Simulation summary

GFN1-xTB (tight binding) gives Pt$_3$Ti$_2$S$_3$Se$_7$ in P3m1, trigonal (at 4 GPa) a density of states within about 0.4 eV of the Fermi energy of 0.961 states/eV per atom.

PBEsol gives Al$_5$Co$_6$W in Cmmm, orthorhombic (no spin) a density of states within about 0.4 eV of the Fermi energy of 0.800 states/eV per atom and an energy difference ΔE relative to the calculation started from ferromagnetic (FM) order of 21.65 meV per Co atom.

vdW-DF-cx predicts that CrGeAl$_2$ in I4/mmm, tetragonal has a density of states within about 0.4 eV of the Fermi energy of 0.583 states/eV per atom and a largest local spin magnetic moment μ$_{spin}$ of 2.007 Bohr magnetons.

HSE12s gives SnCoLa$_2$ in Pnma, orthorhombic a density of states within about 0.4 eV of the Fermi energy of 0.588 states/eV per atom, an electron spin polarization in an energy window around E$_F$ of -14.58 % and a largest local spin magnetic moment μ$_{spin}$ of 1.879 Bohr magnetons.

revTPSS predicts that Nb2V2Pt in Pm (Pm order with 55% unlike pairs) has a density of states within about 0.4 eV of the Fermi energy of 1.144 states/eV per atom.

SOGGA predicts that BiCu$_2$LaO$_2$Te$_2$ in Cmm2, orthorhombic (P4mm order) has a density of states within about 0.4 eV of the Fermi energy of 0.116 states/eV per atom.

PBEsol gives Ti3MoSi4C8 in R3m (at 1.5 GPa) a density of states within about 0.4 eV of the Fermi energy of 0.233 states/eV per atom.

PBEsol predicts that VMn$_3$Ag$_3$S$_8$ in R-3m, rhombohedral has a density of states within about 0.4 eV of the Fermi energy of 0.555 states/eV per atom, an electron spin polarization in an energy window around E$_F$ of 17.59 %, a Hill shear modulus of 13.98 GPa, a Young's modulus (Voigt–Reuss–Hill average) of 38.95 GPa, a second-order elastic constant C$_{11}$ of 94.99 GPa and a second-order elastic constant C$_{12}$ of 19.20 GPa.